1. NiTiSi₂ (space group P4/mmm): LDA heat of formation -0.61 eV/atom
2. Al2TaNbO8 (space group Cm): SCAN (remark: doubtful: it includes the strain energy of another functional's geometry) heat of formation -3.23 eV/atom
3. PdSeS (space group P2₁/c): r2SCAN (remark: doubtful: it includes the strain energy of another functional's geometry) heat of formation -0.32 eV/atom
4. nordenskiöldine (CaB₂SnO₆): PBE+D3(BJ) (remark: doubtful: it includes the strain energy of another functional's geometry) heat of formation -2.45 eV/atom
5. ZnCdTe₂ (space group I4̄2d): PBEsol heat of formation -0.39 eV/atom
6. Al₂InLuO₆ (space group R3): PBEsol heat of formation -2.91 eV/atom
7. W₃Te₄S₂, 2D sheet: PET-OMat-S (machine-learned potential) heat of formation -0.33 eV/atom
8. MoHfAs₄ (space group Cm): r2SCAN (remark: doubtful: it includes the strain energy of another functional's geometry) heat of formation -0.52 eV/atom
9. niobium arsenide (space group I4₁md): PET-OMat-S (machine-learned potential) heat of formation -0.66 eV/atom
10. InAu₃ (space group Pmmn): r2SCAN (remark: doubtful: it includes the strain energy of another functional's geometry) heat of formation -0.14 eV/atom
11. AlIn₂N₃ (space group Cmc2₁): PBE+D4 (remark: doubtful: it includes the strain energy of another functional's geometry) heat of formation -0.53 eV/atom
12. orthorhombic barium iodide: PET-OMAD-S+D3(BJ) (machine-learned potential) heat of formation -2.18 eV/atom [lab value: formation enthalpy = -602.9 kJ/mol (298 K)]